{"compound": "CsRb₂GaAs₂", "space_group": "Ibam", "method": "hybrid DFT (HSE06)", "calculated band gap [eV]": 1.00}